Sc2C(0001)/AlSb(111)B by r²SCAN+rVV10 -> shortest film–substrate distance 2.86 Å, interface dipole Δ -0.943 eV
α-W(110)/Ca3V2O8(11-2) by r²SCAN+rVV10 (remark: this method failed a lab check: work of separation) -> work of separation (WoS) 1.88 J/m²
Pd(111) on a BaO-terminated cubic perovskite-structured BaZrO3(001) substrate by r²SCAN+rVV10 with HSE06 band edges -> Schottky barrier height for electrons 2.60 eV
MoO3(100)/PtGeSe(010) heterostructure by r²SCAN+rVV10 with HSE06 band edges -> valence band offset ΔEv (positive if lower in PtGeSe) -2.36 eV, conduction band offset ΔEc (positive if lower in PtGeSe) -0.0563 eV
Nb2C(201)/TiTc(100) by r²SCAN+rVV10 -> work of separation (WoS) 6.10 J/m², shortest film–substrate distance 2.00 Å, work function difference (Nb2C minus TiTc) -0.288 eV
BiOCl/Bi2Te2Se vdW heterojunction by HSE06 with r²SCAN's spin-orbit shift -> calculated Eg(BiOCl) 3.51 eV
Sb on GaAs(001) by r²SCAN with HSE06 band edges (remark: this method failed a lab check: a barrier's change between two contacts on one III–V crystal; this method failed a lab check: a barrier's change between two nitrides or other such compounds on Si or Ge) -> Schottky barrier height for electrons 0.729 eV, Schottky barrier height for holes 0.497 eV [measured: Sb on GaAs: Schottky barrier for electrons = 0.86 eV (300 K, n-type), Schottky barrier for holes = 0.58 eV (p-type, 0.4 ML Ga interlayer)]
Fm-3m Cu(100) on Pca21 CoAsS(010), fit 3 by r²SCAN+rVV10 with HSE06 band edges (remark: this method failed a lab check: a barrier's change between two metals on one substrate) -> Schottky barrier height for electrons 0.755 eV, Schottky barrier height for holes 1.03 eV
tetragonal MoO2(101)/B6O(01-12) by r²SCAN+rVV10 (remark: this method failed a lab check: work of separation) -> work of separation (WoS) 3.24 J/m²
PtSeS/BiTeCl vdW heterojunction by r²SCAN+rVV10 -> E_bind 11.0 meV Å⁻², interlayer spacing 3.28 Å, interface dipole Δ 0.0532 eV
Mo2N(101)/BaSiO3(001) contact by r²SCAN+rVV10 with HSE06 band edges (remark: this method failed a lab check: a barrier's change between two metals on one substrate) -> Schottky barrier height for electrons 1.75 eV, Schottky barrier height for holes 4.71 eV
tetragonal HfO2(001)/PrSF(001) heterostructure by r²SCAN+rVV10 with HSE06 band edges (remark: 4f levels left out) -> valence band offset ΔEv (positive if lower in PrSF) -2.15 eV, conduction band offset ΔEc (positive if lower in PrSF) 2.08 eV
PbF4(001)/InP(100) heterostructure by r²SCAN+rVV10 with HSE06 band edges -> valence band offset ΔEv (positive if lower in InP) -4.07 eV, conduction band offset ΔEc (positive if lower in InP) -1.70 eV
SrN2O6(100)/NaCl(100) by r²SCAN+rVV10 -> work of separation (WoS) 0.182 J/m², shortest film–substrate distance 2.45 Å, interface dipole Δ -0.0733 eV
HfS3 on HfSSe by r²SCAN+rVV10 -> E_bind 15.3 meV Å⁻², interlayer spacing 3.41 Å, interface dipole Δ -0.0826 eV
GaS/SnSe vdW heterojunction by r²SCAN+rVV10 with HSE06 band edges -> conduction band offset ΔEc (positive if lower in SnSe) -0.335 eV
I4/mmm WSi2(001) on I4/m Ga2Te5(101), fit 3 by r²SCAN+rVV10 -> shortest film–substrate distance 2.40 Å, interface dipole Δ 0.000120 eV
BeSe(110)/orthorhombic BaTiO3(100) heterostructure by r²SCAN+rVV10 with HSE06 band edges -> valence band offset ΔEv (positive if lower in BaTiO3) 1.51 eV, conduction band offset ΔEc (positive if lower in BaTiO3) 1.33 eV
I4/mcm BaTe2(101) on Fm-3m SrO(100), fit 2 by r²SCAN+rVV10 with HSE06 band edges -> valence band offset ΔEv (positive if lower in SrO) 2.36 eV, conduction band offset ΔEc (positive if lower in SrO) -1.34 eV
ZrNi3(10-10)/PbSe(100) contact, lattice match 3 by r²SCAN+rVV10 with HSE06 band edges (remark: this method failed a lab check: a barrier's change between two metals on one substrate) -> Schottky barrier height for holes 0.339 eV
I4/mmm RbAgO(110) on C2/c Nb2O5(100), fit 2 by r²SCAN+rVV10 -> work of separation (WoS) 1.11 J/m², shortest film–substrate distance 2.17 Å, interface dipole Δ -4.42 eV
junction between GaN and Al0.75In0.25N on a (0001) GaN substrate by HSE06 with spin–orbit coupling -> calculated Eg(GaN) 3.22 eV
Ni3Sn4(001)/TaNi2(112), lattice match 2 by r²SCAN+rVV10 -> work of separation (WoS) 3.38 J/m², shortest film–substrate distance 2.32 Å, work function difference (Ni3Sn4 minus TaNi2) -0.164 eV
Au(111)/LiOH(001) contact by r²SCAN+rVV10 with HSE06 band edges (remark: this method failed a lab check: a barrier's change between two metals on one substrate) -> Schottky barrier height for electrons 4.49 eV, Schottky barrier height for holes 1.70 eV
NbTe2(20-1)/K2Se(111) contact by r²SCAN+rVV10 with HSE06 band edges (remark: this method failed a lab check: a barrier's change between two metals on one substrate) -> Schottky barrier height for electrons 2.53 eV, Schottky barrier height for holes 0.427 eV
Fm-3m ZrN(100) on F-43m InSb(100) by r²SCAN+rVV10 (remark: this method failed a lab check: work of separation) -> work of separation (WoS) 1.29 J/m²
Mg2CdSe3 [Cc] by HSE06 with spin-orbit coupling where it matters, at 300 K -> conduction-band DOS effective mass from HSE06 0.19 m_0
ThTe(110)/K2SO4(001) by r²SCAN+rVV10 (remark: this method failed a lab check: work of separation) -> work of separation (WoS) 0.559 J/m²
WC(11-20)/Cu(111), lattice match 2 by r²SCAN+rVV10 -> work of separation (WoS) 3.53 J/m², shortest film–substrate distance 1.98 Å, work function difference (WC minus Cu) -0.265 eV
PdGa(110)/Ga2AsP(100) [zincblende (110)] by r²SCAN+rVV10 -> shortest film–substrate distance 2.30 Å, interface dipole Δ -0.302 eV
Pm-3m Sr3BiN(110) on P-3m1 Ho2O2Se(01-11) by r²SCAN+rVV10 with HSE06 band edges (remark: 4f levels left out) -> valence band offset ΔEv (positive if lower in Ho2O2Se) 2.63 eV, conduction band offset ΔEc (positive if lower in Ho2O2Se) 0.393 eV
YOI/Bi2Te2S vdW heterojunction by r²SCAN+rVV10 with HSE06 band edges (remark: this method failed a lab check: barrier for holes) -> valence band offset ΔEv (positive if lower in YOI) 1.23 eV